formula & system & method & remark & E_TS − E_IS, with the adsorbed reactant as initial state [eV] & coverage-induced shift of the transition-state energy from its clean-surface value, both relative to the gas phase [eV] \\
\hline
dissociation of adsorbed N2H4 into 2 adsorbed NH2 on Ir(211) with 9.1 preadsorbed NH per nm² & 1.09 nm² surface supercell & optB88-vdW//rev-vdW-DF2 & the same calculation in rev-vdW-DF2 missed its lab check on clean surfaces' barriers; the barrier may be too high, as the path starts above the reactants' lowest state; the saddle has no imaginary mode on a rigid slab; the layer rearranges into a higher form than its reference, and a lower one may exist; the barrier may be too low, as DFT didn't follow the whole path & 0.97 & 1.57 \\